Simulation summary

With r²SCAN+rVV10, we obtain for the reaction O-[C6H15Si]* + HfCl4 → O-HfCl3* + [C6H15Si]Cl at a full inhibitor layer of butyl(dimethylamino)dimethylsilane (bound by SiMe2(nBu)(NMe2) + H* → SiC6H15* + C2H7N; 2.1 per nm²) on amorphous SiO2 with 4.1 OH per nm² (1.45 nm² cell) (remark: one patch of a glass that a learned potential made; the slab has a lower form) a length of the reacting Si–Cl bond in the transition-state structure of 2.53 Å, a length of the reacting Hf–O bond in the transition-state structure of 2.18 Å, a length of the reacting Si–O bond in the transition-state structure of 2.23 Å and a length of the reacting Hf–Cl bond in the transition-state structure of 2.51 Å.
Calculations on the reaction O-[C3H9Si]* + MoO2Cl2 → O-MoO2Cl* + [C3H9Si]Cl at a full inhibitor layer of (diethylamino)trimethylsilane (bound by SiMe3(NEt2) + H* → SiC3H9* + C4H11N; 2.7 per nm²), less one molecule per cell, on a-Al2O3 slab with 7.2 surface OH per nm² (1.11 nm² cell) with r²SCAN+rVV10 (remark: one patch of a glass that a learned potential made; the slab has a lower form) yield a length of the reacting Si–Cl bond in the transition-state structure of 2.38 Å, a length of the reacting Mo–O bond in the transition-state structure of 1.94 Å, a length of the reacting Si–O bond in the transition-state structure of 2.08 Å and a length of the reacting Mo–Cl bond in the transition-state structure of 2.56 Å.